{"compound": "TeSe2", "space_group": "R-3m, #166", "method": "CHGNet 0.3.0+D3(BJ) (machine-learned potential)", "remark": "doubtful: it relaxed to a cell whose proportions differ from the given one's by over 8%", "atomic volume [Å3/atom]": 25.9}
{"compound": "CrAu5", "space_group": "Cmmm", "method": "DFT (PBEsol)", "compression modulus [GPa]": 164}
{"compound": "VHfCN", "space_group": "I41md, #109", "method": "mBEEF", "computed bandgap [eV]": 0.00}
{"compound": "BeO", "space_group": "P63/m", "method": "DFT (PBEsol)", "remark": "without LO-TO splitting", "highest phonon wavenumber at q = 0 (without LO–TO splitting) [1/cm]": 1044, "experimental value": "BeO (bromellite, P63mc): highest zone-centre phonon = 1097 cm⁻¹ (Raman)"}
{"compound": "ScRhPtAu", "space_group": "Pmmm, #47", "method": "r2SCAN meta-GGA", "e-ph coupling constant": 0.319, "electron mean free path at room temperature [nm]": 6.650}
{"compound": "ScTiV2P2", "space_group": "I4mm, #107", "method": "DFT (PBEsol)", "second-order elastic constant C33 [GPa]": 338.9, "second-order elastic constant C44 [GPa]": 99.91, "polycrystalline Poisson's ratio ν (Hill average)": 0.256, "aggregate compressional wave velocity VP [km s⁻¹]": 7.714, "shear sound speed (polycrystalline) [km s⁻¹]": 4.416, "Debye temperature derived from elastic moduli [K]": 605.1}
{"compound": "Ti2AgAl3", "space_group": "R-3m, #166", "method": "EAM (force field)", "remark": "doubtful: it relaxed to a cell whose proportions differ from the given one's by over 8%", "atomic volume [Å3/atom]": 17.6}
{"compound": "CdZn6O7", "space_group": "R3m, #160", "method": "r2SCAN meta-GGA", "lowest q = 0 optical phonon frequency ν_opt (minus sign if imaginary) [1/cm]": 29.49, "κl,avg (300 K) [W m⁻¹ K⁻¹]": 15.12, "basal-plane (⊥ c) lattice thermal conductivity at room temperature [W m⁻¹ K⁻¹]": 18.57, "c-axis lattice thermal conductivity at room temperature [W m⁻¹ K⁻¹]": 8.215, "directionally averaged lattice thermal conductivity at room temperature without isotope scattering [W m⁻¹ K⁻¹]": 16.20}
{"compound": "CdAlAsSe", "space_group": "R3m, #160", "method": "SCAN", "atomic volume [Å3/atom]": 25.3}
{"compound": "Sc2HfCu2", "space_group": "P-3m1, #164", "method": "HSE06 hybrid DFT", "electronic DOS in a window of about ±0.2 eV centered on the Fermi energy [states/eV per atom]": 0.438}
{"compound": "beta-ZrSi", "space_group": "Cmcm", "method": "HSE06 hybrid DFT", "electronic DOS in a window of about ±0.2 eV centered on the Fermi energy [states/eV per atom]": 0.224, "Fermi velocity averaged over the Fermi surface [10⁵ m/s]": 5.968}
{"compound": "CuNbGe", "space_group": "I4/mmm, #139", "method": "HSE06 hybrid DFT", "electronic DOS in a window of about ±0.2 eV centered on the Fermi energy [states/eV per atom]": 0.200}
{"compound": "ordered Zr0.5Ti0.5Te2", "space_group": "C2/m, #12", "system": "at 2 GPa", "method": "LAK", "computed bandgap [eV]": 0.00}
{"compound": "SrMgAu2", "space_group": "P4/mmm, #123", "method": "PET-OMat-S (machine-learned potential)", "ΔEf [eV per atom]": -0.63}
{"compound": "SnSi5", "space_group": "I-4m2, #119", "system": "+1.5% uniaxial strain along [001]", "method": "evGW@r2SCAN", "computed min. direct gap [eV]": 1.023}
{"compound": "Sn3STe5", "space_group": "P3m1, #156", "method": "BEEF-vdW", "electronic DOS in a window of about ±0.2 eV centered on the Fermi energy [states/eV per atom]": 0.605}